Simulation summary

[DFT-PBEsol] Fe2Pt3Ni3 in P4mm, tetragonal, +1% (001) biaxial strain: out-of-plane strain normal to (001) = -1.275 %
[DFT-PBE] TiNbCo4Al2 in P-4m2, -1% biaxial strain in the (001) plane: out-of-plane strain normal to (001) = 1.062 %
[DFT-PBE] BaPd2PSb in P4mm, tetragonal, +1% (001) biaxial strain: out-of-plane strain normal to (001) = -0.997 %
[DFT-PBEsol] orthorhombic zinc germanium nitride, -1.5% (001) biaxial strain (remark: doubtful): out-of-plane strain normal to (001) = 0.780 %
[DFT-r2SCAN] T2-V5B2Si, -2% (001) biaxial strain: out-of-plane strain normal to (001) = 1.166 %
[DFT-PBEsol] tetragonal perovskite lead titanate, +1.6% (001) biaxial strain: out-of-plane strain normal to (001) = -3.426 %
[DFT-PBEsol] InHF2 in P4/mmm, -0.8% biaxial strain in the (001) plane: out-of-plane strain normal to (001) = 0.194 %
[DFT-PBE] Na2TaNbO6 in P4/m, +2% biaxial strain in the (001) plane: out-of-plane strain normal to (001) = -0.513 %
[DFT-PBEsol] rutile titanium dioxide, -3% (001) biaxial strain: out-of-plane strain normal to (001) = 2.268 %
[DFT-PBEsol] ZrNbN2 in P4/mmm, tetragonal, +1% (001) biaxial strain: out-of-plane strain normal to (001) = -0.475 %
[DFT-PBE] HfZr2TiO8 in P-42m, tetragonal, +0.75% (001) biaxial strain: out-of-plane strain normal to (001) = -0.564 %
[DFT-PBE] CoPtAl2 in P4/mmm, tetragonal, -1% (001) biaxial strain: out-of-plane strain normal to (001) = 1.332 %